At the GGA-PBEsol level, a palladium atom occupying a nickel lattice site in tetragonal MoRu<sub>2</sub>Ni (P4/mmm, #123) (site fraction 1/8) shows an electronic DOS in a window of about ±0.4 eV centered on the Fermi energy of 0.835 states/eV per atom. According to TM, an arsenic atom occupying a manganese lattice site in Cu3Au-type MnPt<sub>3</sub> (site fraction 1/8) (remark: doubtful: it includes the strain energy of another functional's geometry) has a substitution energy of 1.2 eV. At the r2SCAN+SOC level, an arsenic atom occupying a germanium lattice site (site 2 of 3) in trigonal IrGe<sub>4</sub> (P3<sub>1</sub>21, #152) (site fraction 1/24) shows an electronic DOS in a window of about ±0.4 eV centered on the Fermi energy of 0.191 states/eV per atom. According to r2SCAN+rVV10, the (010) surface of Ni2AlP (P21/c) (8.2 Å film) has an electronic DOS in a window of about ±0.2 eV centered on the Fermi energy of 0.500 states/eV per atom.